bare m-HfO₂(001) surface, surface Hf atom (bonded to 4 O, and to N of the adsorbate; 0.8 Å below the adsorbate-free surface's top heavy atom) beside intact adsorbed pyridine, surface coverage 0.95 nm⁻²; PBEsol ΔSCF on r²SCAN+rVV10 geometries (remark: its lab check passed, but had no case like this; the surface is metastable, as it has a lower form; a bond of the surface opens; less sure for a transition metal in a compound); Hf 4f7/2 chemical shift referenced to the substrate's own Hf 4f7/2 line: 0.10 eV